DFT results

With PBE+D3(BJ), we obtain for a (010)-oriented Al₂GaP₂As surface [#44] (slab thickness = 17.8 Å) an electron affinity of 4.18 eV. Calculations on a (112̄0)-oriented Mg₃P₂ surface [#164] (slab thickness = 12.4 Å) with HSE06@PBE yield an electron affinity of 3.06 eV.